When BiCr₃B₄O₁₂ (R32) is calculated with r2SCAN+U, the per cent change in a-axis length for a unit-cell volume change of 1 per cent is 0.20 and the % change in c per 1% change in cell volume is 0.60.

When NiSi(BO3)2 (R-3) (at 300 K) is calculated with r2SCAN+U, the κ_lat (a axis) is 26 W/m-K, the b-axis lattice thermal conductivity is 26 W/m-K and the lattice thermal conductivity κl in the c direction is 19 W/m-K.